First-principles data

Calculations on Cl at the Σ3 (112)[1-10] symmetric tilt grain boundary (coherent twin) in bcc W (substituting for W, 2.71 solute atoms per nm²) with r²SCAN yield a min. Cl-W interatomic distance, d_min of 2.39 Å, a Bader charge of the Cl solute of -0.80 e and an additional expansion perpendicular to the boundary plane vs. the clean boundary of 0.02 Å.